First-principles data

According to HSE06, ScRu4Sn6 (I-42m) has a computed band-gap energy of 0.00 eV.
According to r²SCAN, the (001) surface of Au6Sn2Bi (C2/c) (3.5 Å film) has a vacuum work function of 4.45 eV.
According to HSE12, ordered Cd₀.₇₅Zn₀.₂₅S₀.₂₅Te₀.₇₅ (#160) has a computed smallest direct gap of 1.409 eV.
At the SG4 level, a neutral Zr-on-Mg antisite in Mg2Zr3Pd3 (P63/mcm) (32-atom cell) shows an electronic density of states near the Fermi level (within about 0.4 eV) of 0.879 states/eV per atom.
At the HSE06 level, Pt₃AuZn₄(110) surface (#123) (4.0 Å thick film) shows a computed band-gap energy of 0.00 eV.
At the GGA-PBEsol level, Mg₂ZnAl₃Sb₃Te₃ (#8) shows a volume per atom of 30.4 Å³/atom.
At the HSE06 level, CrRh₂Co(100) surface (#139) (7.4 Å thick film) shows a computed band-gap energy of 0.00 eV.
At the HSE06 level, Hf substituting for Nb (site 2 of 2) in TaNb5Ir2 (P-4m2) (1 in 20) shows a substitutional energy of -0.04 eV.
According to PET-OMat-S+D3(BJ) (machine-learned potential), ordered GaAs₀.₈Sb₀.₂(100) surface (#82) (13.6 Å thick film) has a γ_surf of 0.97 J/m².
At the CHGNet 0.3.0 (machine-learned potential) level, Fe₂Co₃Pt₄(001) surface (#12) (15.0 Å thick film) shows a γ_surf of 1.27 J/m².
At the r2SCAN+D3(BJ) level, a v_Se× center (site 4 of 6) in BiSb₅Se₆Te₃ (#1) (30-site supercell) shows a mean radial shift ⟨Δr⟩ of the defect's first neighbours (negative if inward) of -0.045 Å and a largest host-atom relaxation distance of 0.284 Å.
At the GGA-PBEsol level, WCoPt₂(100) surface (#139) (7.5 Å thick film) shows a net magnetic moment μ of 0.28 μ_B/atom.
According to r²SCAN, the (100) surface of VCo3Ni4 (I4/mmm) (5.2 Å film) (remark: doubtful) has a maximum atom-resolved spin moment of 2.143 μ_B.
According to r²SCAN, a v_Se× center in Cu₃FeSe₄ (#215) (32-atom supercell, referenced to the pure elements) has a formation energy E_f of 2.06 eV.
According to r2SCAN+rVV10, Fe₃Pd₅ (#65) has an electronic density of states near the Fermi level (within about 0.4 eV) of 0.679 states/eV per atom, a spin polarization near the Fermi level of -61.88 % and a maximum atom-resolved spin moment of 3.437 μ_B.
At the r2SCAN+SOC level, Fe₇Ir (#139) shows an electronic density of states near the Fermi level (within about 0.4 eV) of 0.661 states/eV per atom, a maximum atom-resolved spin moment of 2.868 μ_B and a maximum absolute site-resolved orbital moment m_orb of 0.066 μ_B.
As measured, undoped I (Cmce) has a band gap of 1.25 eV. According to r2SCAN+D3(BJ), a v_I× center (site 1 of 4) in iodine (#5) (24-site supercell) has a computed maximum gap around the Fermi energy of 0.349 eV and a computed occupied-unoccupied gap of 0.175 eV.
According to r²SCAN, a (10-11) film of Pd7Ag2 (about 11 Å thick ({311} on the underlying cubic axes), with Li for the outermost Ag) has a computed band-gap energy of 0.00 eV.
According to LDA, a Mn_Co center in Co₂Al₃ (#139) (1/10 substitution) has an electronic density of states near the Fermi level (within about 0.4 eV) of 0.622 states/eV per atom, a spin polarization near the Fermi level of -5.38 %, a total spin moment per cell of 3.816 μ_B and a maximum atom-resolved spin moment of 0.491 μ_B.
At the r2SCAN+rVV10 level, HfSn₂S₆ (#164) shows a computed maximum gap around the Fermi energy of 1.485 eV and a computed occupied-unoccupied gap of 1.485 eV.
At the GGA-PBEsol level, a thin (100)-oriented layer of YbRu₂Si₂ (thickness ≈ 8 Å, Fe substituted for the outermost Ru) (remark: doubtful) shows an electronic density of states near the Fermi level (within about 0.2 eV) of 1.716 states/eV per atom.
At the BEEF-vdW level, Hg3Se2Te (P31m) shows a computed band-gap energy of 0.00 eV.
At the r²SCAN level, NiCu₂Sn₄ (#166) shows a formation energy of 0.00 eV atom⁻¹.
At the r²SCAN level, a W_Cr center in barium chromate(V) (#166) (1/4 substitution) shows an electronic density of states near the Fermi level (within about 0.4 eV) of 0.296 states/eV per atom, a spin polarization near the Fermi level of 100 %, a total spin moment per cell of 4 μ_B and a maximum atom-resolved spin moment of 1.335 μ_B.